{"formula": "Sn in place of one Al atom in the top plane of the Al/Co-terminated CoAl(110) surface", "xc": "rev-vdW-DF2", "remark": "this method missed its lab check on pure metals; run without spin, though it may be magnetic", "substitution energy (Sn taken from solid α-Sn, Al returned to solid Al) [eV]": -0.08, "segregation energy (from the like site 4.1 Å deep, negative if this site is favored) [eV]": -1.97}
{"formula": "single gas-phase pair of neutral P and Hf atoms", "case": "lowest-energy state found, classical scattering from the repulsive branch, as a function of c.m. collision energy", "xc": "scalar-relativistic ωB97M-V", "remark": "not checked against measurements", "momentum-transfer cross section (at 100 eV) [Å²]": 3.98, "momentum-transfer cross section (at 300 eV) [Å²]": 2.45, "momentum-transfer cross section (at 1000 eV) [Å²]": 1.27, "momentum-transfer cross section (at 3000 eV) [Å²]": 0.650}
{"formula": "(101) surface of α-cristobalite SiO2 with 4.9 Q³ silanols/nm²", "case": "band of the Hf-O stretch of OH bonded to Hf (mixed with the bend of OH bonded to Hf; the 2nd highest in wavenumber of 3 such; one mode per cell) at the reacting site before the step Hf-O-H* + SiCl4 → Hf-O-SiCl3* + HCl (earlier: HfCl4 binds at O-H and loses Cl as HCl, then H2O replaces the grafted group's Cl with OH, releasing HCl (three times)), in-plane cell area of 1.6 nm²", "xc": "r2SCAN+rVV10", "remark": "such values missed their lab check in r2SCAN+rVV10; less sure, as it couples to atoms that were held", "harmonic wavenumber [cm-1]": 616}
{"formula": "reaction Mo(PhEt)* + O* → Mo* + cyclo[C(CH2CH3)(O)CHCHCHCHCH]* on Mo(321)", "case": "PhEt: ethylbenzene", "xc": "harmonic transition-state theory on RPBE//rev-vdW-DF2", "remark": "the saddle is only one stage's, and another may be higher; the barrier may be too low, as DFT didn't follow the whole path; DFT didn't follow the whole path", "log10 of the forward rate constant in s⁻¹ (200 °C, per site at unit coverages)": -13.2, "log10 of the forward rate constant in s⁻¹ (300 °C, per site at unit coverages)": -8.7, "log10 of the forward rate constant in s⁻¹ (400 °C, per site at unit coverages)": -5.5, "log10 of the backward rate constant in s⁻¹ (300 °C, per site at unit coverages)": 4.4}
{"formula": "La1 Ni2 Si1", "sg": "No. 166", "case": "geometry optimized at the r²SCAN level", "xc": "DFT-PBEsol", "product ρλ of resistivity and mean free path (constant mean free path, along a) [×10⁻¹⁶ Ω m²]": 8.70, "product ρλ of resistivity and mean free path (constant mean free path, along c) [×10⁻¹⁶ Ω m²]": 22.9, "product ρλ of resistivity and mean free path (constant mean free path, from the conductivity's mean over directions) [×10⁻¹⁶ Ω m²]": 11.0}
{"formula": "GaAl7N8", "sg": "Cm", "case": "Ni on Al's site, an ordered alloy, on the 2a site with 4 N neighbours at a mean 1.90 Å", "xc": "DFT-HSE06", "distance from the Ni atom to its nearest neighbour, N (charge -2) [Å]": 2.01, "displacement of the Ni atom from the lattice site (charge -2) [Å]": 0.28}
{"formula": "the reaction Hf(N(CH3)2)2(NH)* → Hf(N(CH3)2)2* + NH* on Hf/N-terminated HfN(100)", "xc": "harmonic transition-state theory on r2SCAN+rVV10//rev-vdW-DF2", "remark": "the same calculation in rev-vdW-DF2 missed its lab check on barriers; the program warned about an electronic state", "log10 of the forward rate constant in s⁻¹ (200 °C)": -9.5, "log10 of the forward rate constant in s⁻¹ (300 °C)": -5.5, "log10 of the forward rate constant in s⁻¹ (400 °C)": -2.7, "log10 of the backward rate constant in s⁻¹ (300 °C, per site at unit coverages)": 7.3}
{"formula": "the gas-phase reaction InMe2(NiPr2) → InMe2(NHiPr) + propene", "xc": "CCSD(T)//PBE0-D3(BJ)", "remark": "not checked against measurements", "activation enthalpy at 298 K (one step) [kJ/mol]": 270.9}
{"formula": "the reaction AlH(Cp)* → Al(Cp)* + H* on Al/Ir-terminated IrAl(110)", "xc": "rev-vdW-DF2", "remark": "DFT didn't follow the whole path", "Al-H distance in the transition state (breaking bond) [Å]": 1.64, "magnitude of the transition state's imaginary frequency (rigid slab) [cm-1]": 681, "net Bader charge on the adsorbate in the transition state [e]": 0.31, "zero-point correction to the forward barrier [eV]": -0.04}
{"formula": "clean (-111) surface of monoclinic HfO2", "case": "ordered monolayer of the carboxylic acid C7H6O2 (R-COOH → RCOO* + H*, R = phenyl, H* on a surface anion), molecular coverage 2.29 nm⁻², 1 per periodic cell", "xc": "rev-vdW-DF2", "remark": "this kind of calculation missed its lab check", "monolayer thickness (from the uncoated surface's top atom to the molecules', not counting H) [Å]": 5.7}
{"formula": "RuOF⁺ formation from gas-phase RuO2F (e⁻ + RuO2F → RuOF⁺ + O + 2e⁻)", "xc": "B2GP-PLYP-D3(BJ)//ωB97X-D3(BJ)", "remark": "not checked against measurements", "thermochemical threshold energy at 0 K [eV]": 14.01}
{"formula": "aqueous cleavage of the Si-O bond of SiF3-OSO2OH (a cluster model of SiO2 in sulfuric acid) by water (helped by H3PO4)", "case": "1 M etchant, 3 more waters treated explicitly, associative channel", "xc": "PBE0-D3(BJ)/SMD//B3LYP-D4", "remark": "this method missed its lab check", "Gibbs energy of the fourth transition state relative to the separated reactants (Si-O breaks, 25 °C) [kJ/mol]": -37.9, "Gibbs energy of the product complex relative to the separated reactants (25 °C) [kJ/mol]": -62.1}